Simulation summary

formula	space group	theory	result
Na2NpSnSe4	P2/m, #10	HSE06	calculated band gap 0.87 eV
Rh12Ir3Cu	P4/mmm, #123	r²SCAN	states at the Fermi level per eV per atom of its element (Rh 4d) 1.12; states at the Fermi level per eV per atom of its element (Ir 5d) 1.10; states at the Fermi level per eV per atom of its element (Cu 3d) 0.56
CeN	Fm-3m, #225	r²SCAN	bulk over shear modulus 1.54; longitudinal sound speed 5.41 km/s; transverse sound speed 3.19 km/s; mean sound speed 3.54 km/s; Debye temperature 415 K; minimum lattice thermal conductivity 1.0 W/(m K)
YZrSb	P4/nmm, #129	r2SCAN+rVV10	formation energy -0.97 eV/atom